Simulation summary

| Compound | Symmetry | System | Method | Remark | Result |
|---|---|---|---|---|---|
| amorphous AlOF | - | reaction Al* + 3 F* + 2 Zn(C2H5)2(g) → Al vacancy + AlF(C2H5)2(g) + 2 ZnF(C2H5)(g) at a top Al atom (originally bonded to 4 F and 2 O), in a rebuilt form of the surface, 1.39 nm² cell | RPBE//r²SCAN+rVV10 | r2SCAN+rVV10 missed its lab check on which materials etch; one site of one small amorphous model | net reaction energy per atom removed 4.27 eV |
| theta-Al2O3 | C2/m | vacancy of Al next to a vacancy of O, charge 0, spin 1/2, on the Al site with 4 O at a mean 1.77 Å and the O site with 3 Al at a mean 1.83 Å, about Cs symmetry, nucleus: Al with 4 O at 1.75 to 1.80 Å, 4.32 Å from the atom with the most spin, mean of 2 alike | PBEsol on HSE06 geometries | the isotropic part lacks core polarization | isotropic hyperfine parameter a for ²⁷Al 0.64 MHz; b(²⁷Al) = (A<sub>∥</sub> − A<sub>iso</sub>)/2 0.32 MHz |
| amorphous multicomponent oxide with In, Ga and Zn cations in a mole ratio of 4:2:3 | - | In atom (bonded to 5 O; 3.17 Å from the defect) at interstitial H (charge +1; as a hydroxyl; nearest metals Zn at 2.3 Å, Zn at 2.4 Å, Zn at 2.8 Å, In at 2.9 Å and Zn at 2.9 Å) | r2SCAN meta-GGA | such values missed their lab check, which had only other elements; a learned potential made the glass | ¹¹⁵In nuclear quadrupole coupling constant (C_Q) 234 MHz; asymmetry η<sub>Q</sub> of the quadrupole coupling tensor 0.82 |
| the reaction CH3CH2CH3* → CH3CH2CH2* + H* on Ir(211) | - | - | harmonic transition-state theory on RPBE//rev-vdW-DF2 | the reactant is unbound in this method, so this means little | log₁₀ of the forward rate constant k<sub>f</sub> (s⁻¹) at 200 °C 8.5; log₁₀ of the forward rate constant k<sub>f</sub> (s⁻¹) at 300 °C 9.1; log₁₀ of the forward rate constant k<sub>f</sub> (s⁻¹) at 400 °C 9.6 |